Calculated properties

Calculations on an O atom (bonded to 3 In; 2.94 Å from the defect) at an O vacancy holding one H (charge +1; as H on metal; the missing O was bonded to 3 In and 1 Zn; nearest metals Zn at 1.8 Å, In at 2.1 Å, In at 2.4 Å, In at 2.5 Å and Ga at 3.6 Å) in amorphous InGaZnO4 with HSE06 on r2SCAN geometries (remark: such values missed their lab check; a learned potential made the glass) yield a quadrupole coupling C_Q of ¹⁷O of 5.43 MHz.